{"formula": "(101)-oriented AgZn4 surface", "sg": "No. 139", "case": "d_slab = 8.2 Å", "xc": "HSE06 hybrid DFT", "remark": "doubtful: it includes the strain energy of another functional's geometry", "surface energy [J/m²]": 0.68}
{"formula": "(001)-oriented As2Co2CuO8 surface", "sg": "No. 2", "case": "d_slab = 6.2 Å", "xc": "r2SCAN meta-GGA", "surface energy [J/m²]": 0.39}
{"formula": "(11-20)-oriented AgCl6CsTe surface", "sg": "No. 149", "case": "d_slab = 10.4 Å", "xc": "HSE06 hybrid DFT", "remark": "doubtful: it includes the strain energy of another functional's geometry", "surface energy [J/m²]": 0.12}
{"formula": "(110)-oriented CuLaNiY surface", "sg": "No. 38", "case": "d_slab = 8.5 Å", "xc": "r2SCAN meta-GGA", "work function [eV]": 2.46}